Si at the fcc Al Σ19(331)[1-10] symmetric tilt grain boundary, solute swapped for an Al atom 1.9 Å from the plane of the boundary, one per 0.87 nm² of boundary area / DFT (r2SCAN) (remark: this method missed its lab check) / impurity segregation energy with respect to the substitutional position in bulk Al (negative = attractive): -0.05 eV